crystal	symmetry	system	theory	remark	result
amorphous Si3N4 with 4.3 NH2 and 4.3 NH per nm²	-	reaction Ru(tmm)(CO)3 → Ru(tmm)(CO)2* + CO (Ru(tmm)(CO)3 = tricarbonyl(trimethylenemethane)ruthenium) at a full inhibitor layer of HCOOH (bound by HCOOH + NH2* → CHO2* + NH3; 4.3 per nm²), less one molecule per cell,, 1.16 nm² cell	r²SCAN+rVV10	not checked against measurements; its edge-sharing tetrahedra may be unusually reactive; one patch of a glass that a learned potential made; the separated products may be too high; the slab has a lower form	ΔE_rxn (separated reactants → separated products) 0.87 eV
gas-phase reaction Ir(CH2CHCHCH2)Cp → Ir(CH2CHCHCH)Cp + H	-	-	CCSD(T)//PBE0-D3(BJ)	not checked against measurements	reaction enthalpy Δ_rH at T = 298 K 413.0 kJ mol⁻¹
gas-phase reaction Rh(iPr-amd)3 + NH3 → Rh(NH2)(iPr-amd)2 + HiPr-amd	-	iPr-amd: N,N'-diisopropylacetamidinato	transition-state theory on ωB97M-V//PBE0-D3(BJ)	not checked against measurements; the saddle lies below the separated products; the barrier from the reactants' complex may be much higher	log10(k′/s⁻¹), with k′ the pseudo-first-order rate constant at 100 Pa co-reactant and 200 °C -4.6; log10(k′/s⁻¹), with k′ the pseudo-first-order rate constant at 100 Pa co-reactant and 300 °C -1.8; log10(k′/s⁻¹), with k′ the pseudo-first-order rate constant at 100 Pa co-reactant and 400 °C 0.1
bare ruthenium(0001)	-	tetrakis(dimethylamido)hafnium adsorbed on a full inhibitor layer of bis(dimethylamino)dimethylsilane (bound by SiMe2(NMe2)2 → SiC6H17N2* + ½ H2; 1.9 per nm²), 1.57 nm² cell	transition-state theory on optB88-vdW//r²SCAN+rVV10	not checked against measurements; with estimated vibrations	log10(k_des/s⁻¹) for molecular desorption at 150 °C 9.9; log10(k_des/s⁻¹) for molecular desorption at 250 °C 11.7; log10(k_des/s⁻¹) for molecular desorption at 350 °C 12.9
reaction Co(CH2CHCH2)(CO)3(g) + 2/3 Si3H8(g) → CoSi2(s) + 1/2 C2H4(g) + C2H2(g) + 3 CO(g) + 19/6 H2(g)	-	-	ωB97M(2) with measured sublimation enthalpies and rev-vdW-DF2's formation energy of the solid	the same calculation in ωB97M-V missed its lab check	reaction enthalpy at 298 K 3.85 eV
hydroxylated α-Al2O3(0001), with 15.3 bridging OH per nm²	-	band of the antisymmetric deformation of SiH3 bonded to O (2 modes per cell) at the reacting site after the step O-H* + SiH3(NSi2H6) → O-SiH3* + disilazane, 1.4 nm² cell	PBEsol	not checked against measurements; the product may have lower forms; rough, from few k-points	infrared band strength per cell, summed over the two in-plane axes 150 km/mol
gas-phase protolysis Ir(EtCp)(cod) + HCOOH → Ir(HCOO)(cod) + EtCpH	-	EtCpH: 1-ethylcyclopentadiene, cod: 1,5-cyclooctadiene	ωB97X-D3(BJ)	-	Δ‡S at 298 K and 1 bar (singlet PES, referenced to separated reactants) -180.5 J/(mol K); ZPE contribution to ΔH‡ relative to the separated reactants on the singlet surface -10.5 kJ mol⁻¹
clean (111) surface of copper	-	Si atom (bonded to O and 3 C) of intact adsorbed SiMe3(OMe), coverage 1.14 per nm²	RPBE ΔSCF on r²SCAN+rVV10 geometries	its lab check passed, but had no case like this; the hole is probably overscreened in this small cell	E_B(Si 2p3/2) (E_F = 0, calibrated to one experimental line) 101.22 eV
aqueous half-reaction [AsO2(OH)2]⁻ + 2 H⁺ + 2 e⁻ ⇌ [AsO(OH)2]⁻ + H2O	-	-	DLPNO-CCSD(T)/CBS//B3LYP-D4 plus ωB97M-V/SMD solvation with no outer waters	the same calculation in ωB97M-V/SMD missed its lab check; the method's mean absolute error on like measurements is 0.29 V	standard-state reduction potential referenced to SHE 0.37 V
InGaZnO4	P2/m	Se on O's site, with its cations ordered, in its lowest form at each charge	DD-r²SCAN	its two charges lie on unlike sites or axes; not checked against measurements	(+2/0) defect level above the top of the valence band 1.66 eV; ∂(ε(+2/0) − E_VBM)/∂P -11 meV/GPa; linear pressure coefficient of E_CBM − ε(+2/0) 34 meV/GPa
clean (100) surface of silicon with p(2×2) ordering of buckled dimers	-	O atom (in OH; bonded to H, and to Si of the surface; one of 2 alike) of reacted H2O2 (split into 2 × OH (on Si)), coverage 0.85 per nm²	r²SCAN+rVV10	other products may be lower	length of the O–H bond 0.96 Å; r(O_ads–Si_surf) 1.65 Å; vertical distance above the highest heavy atom of the adsorbate-free surface 1.3 Å
gas-phase reaction MgCp(SiH3) → MgCp + SiH3	-	-	ωB97M(2)//PBE0-D3(BJ)	not checked against measurements	bond strength as the dissociation enthalpy at T = 298 K 249.5 kJ mol⁻¹
loss of the cyclic CH2CH2CHCHCH2CHCHCH ligand from adsorbed Rh(cyclo-CH2CH2CHCHCH2CHCHCH) to the Rh(111) surface, leaving Rh*	-	-	harmonic transition-state theory on rev-vdW-DF2	this method missed its lab check on barriers; a much lower path may exist; DFT didn't follow the whole path	log₁₀ of the forward rate constant k_f (s⁻¹) at 200 °C 1.4; log₁₀ of the forward rate constant k_f (s⁻¹) at 300 °C 3.3; log₁₀ of the forward rate constant k_f (s⁻¹) at 400 °C 4.5; log10 of the site-normalized backward rate constant in s⁻¹ at unit coverages, 300 °C 5.0
Si_Al at the Σ5 (210)[001] STGB in L1₂ Al3Sc	-	most stable site, one solute atom per 1.12 nm²	r2SCAN	-	smallest Si-Al spacing around the Si solute 2.54 Å; smallest Si-Sc spacing around the Si solute 2.83 Å; site volume of the Si solute from Voronoi tessellation 16.3 Å^3
solid Al(py)Br3	-	molecular crystal, space group P21/c, 4 formula units per primitive cell	r²SCAN-D4//rev-vdW-DF2	the same calculation in rev-vdW-DF2 missed its lab check on differences between like compounds	electronic energy change on sublimation (no vibrational terms) 108.6 kJ mol⁻¹; approximate solid-to-gas enthalpy change at 298 K (static energy change − 2RT) 103.6 kJ mol⁻¹; change in D4 dispersion energy on sublimation (static, gas minus crystal) 47.5 kJ mol⁻¹
hafnon (HfSiO4)	-	V_{Si} defect, net spin 1 μB at charge -1 and 2 μB at charge -2, in a metastable form at charge -2	HSE06	one charge is never the lowest (negative U); a lower electronic state was found; such energies were too low in their lab check	vertical photoluminescence energy for electron capture at charge -1 0.09 eV; vertical photoionisation energy for electron release from charge state -2 2.26 eV; vertical optical emission energy, defect to valence band, charge -2 before capture 4.98 eV; vertical photoionisation energy for hole release from charge state -1 7.16 eV
anatase TiO2 with 1 Al for Ti and 1 interstitial H in 8 formula units	-	lowest arrangement found, stress-free, space group P1	r²SCAN+rVV10	not checked against measurements	min(a, b, c) 3.760 Å; middle value of the three lattice constants 3.768 Å; length of the longest cell axis 9.486 Å; formula-unit volume 33.60 Å^3; maximum deviation of the atoms from their ideal crystallographic positions 0.39 Å
B2 ZrOs	-	r2SCAN structure	PBEsol + Boltzmann transport with a constant mean free path	not checked against measurements	transverse orbital magnetoresistance ratio averaged over three axes for field times mean free path of 100 T nm 1.1 %; transverse orbital magnetoresistance ratio averaged over three axes for field times mean free path of 1000 T nm 45 %; orbital contribution to the longitudinal magnetoresistance at Bλ = 100 T nm, averaged over x, y and z 0.14 %; orbital contribution to the longitudinal magnetoresistance at Bλ = 1000 T nm, averaged over x, y and z 2.1 %
unimolecular decomposition of the isolated Ni(CO)3(N2) cation to Ni(CO)3 + N2⁺	-	-	ωB97M-V//ωB97X-D3(BJ)	not checked against measurements; far from the other functionals; the double hybrid and the other functionals disagree	energy of dissociation at 0 K 8.75 eV
gas-phase ion-pair formation e⁻ + InMe(NH2) → In(NH2)⁺ + CH3⁻ + e⁻	-	-	ωB97M-V//ωB97X-D3(BJ)	not checked against measurements	thermodynamic threshold energy at 0 K 8.67 eV
Mo(110), with half a layer of O in threefold hollows (2×1)	-	C atom (in C2H6N; bonded to 3 H and N; C-N 1.46 Å) of reacted Ta(NMe2)5 (split into C8H24N4Ta (on Mo and O) and C2H6N (on Mo)), coverage 0.89 per nm²	PBEsol ΔSCF on r²SCAN+rVV10 geometries	its lab check passed, but had no case like this; other products may be lower	E_B(C 1s) (E_F = 0, calibrated to one experimental line) 285.25 eV
SiCl3CH3(a) → CH3(a) + SiCl3(a) at the Si-terminated TaSi2(10-12) surface	-	-	harmonic transition-state theory on rev-vdW-DF2	this method missed its lab check on barriers	log₁₀ of the forward rate constant k_f (s⁻¹) at 200 °C -4.6; log₁₀ of the forward rate constant k_f (s⁻¹) at 300 °C -1.7; log₁₀ of the forward rate constant k_f (s⁻¹) at 400 °C 0.3; log10 of the site-normalized backward rate constant in s⁻¹ at unit coverages, 300 °C -5.2; base-10 logarithm of the reactive sticking coefficient at 300 °C -14.4
Si0.5Ge0.5(100)-2×1 capped with one H per dimer atom	-	etch step (*Ge)(*GeH)(*Si)SiF + HF(g) + H2O(g) → (*Ge)(*Si)SiF2 + *GeH2 + H2O(g) (HF breaking the Si-Ge dimer bond, with H2O as the proton's relay), at a site where one Si atom starts bonded to F at 1.61, Si at 2.36, Ge at 2.39, Ge at 2.45 Å, 1.22 nm² cell	r²SCAN+rVV10	one random arrangement of the alloy; the saddle covers only a later part of the step	zero-point energy correction to the activation barrier, relative to the adsorbed state -0.04 eV; zero-point energy correction to the transition-state energy, relative to the separated reactants 0.13 eV
wurtzite ZnO with 33.3% Mg on the cation sublattice	-	stress-free, one quasi-random Zn32Mg16O48 cell	r²SCAN+rVV10	not checked against measurements	static dielectric constant perpendicular to c at fixed strain 7.26; c-axis static dielectric constant, strain-clamped 8.22